Simulation summary

We ran DFT (r2SCAN) on CrLaAsO (P4/nmm) and found that its bulk modulus is 78 GPa.

When Ga8SbP7 (F-43m) is calculated with hybrid DFT (HSE06), the theoretical band gap is 1.6 eV.